alpha-quartz silica in No. 154, Cu_Si defect, charge +1, spin 2, about C2 symmetry, nucleus: O with 2 Si at 1.59 to 1.63 Å, 4.29 Å from the atom with the most spin, mean of 2 alike by r2SCAN on HSE06 geometries (remark: a lower, rearranged state exists) -> ¹⁷O C_Q -4.87 MHz, spin-up minus spin-down electron count in the atom's Voronoi cell 0.059 electrons
monoclinic hafnium oxide, V_O-Al_Hf, charge 0, spin 1/2, on the O site with 3 Hf at a mean 2.08 Å, about C1 symmetry, nucleus: O with 3 Hf at 2.05 to 2.13 Å, 4.51 Å from the atom with the most spin by r2SCAN on HSE06 geometries -> ¹⁷O C_Q 1.86 MHz, spin-up minus spin-down electron count in the atom's Voronoi cell 0.055 electrons
alpha-alumina, In_Al defect, charge -1, spin 1/2, about C3 symmetry, nucleus: O with 3 Al at 1.80 to 1.90 Å and 1 In at 2.10 Å, 2.1 Å from the atom with the most spin, mean of 3 alike by PBEsol on HSE06 geometries (remark: this charge is never the stable one; the sign means little, as η is near 1) -> ¹⁷O C_Q 1.69 MHz
IGZO in No. 10, Zn_Ga-Mg_Zn, Ga and Zn ordered in rows, charge 0, spin 1/2, about C1 symmetry, nucleus: O with 1 Mg at 2.00 Å and 3 In at 2.17 to 2.18 Å, 2.85 Å from the atom with the most spin by r2SCAN on HSE06 geometries -> ¹⁷O C_Q 1.90 MHz, spin-up minus spin-down electron count in the atom's Voronoi cell 0.028 electrons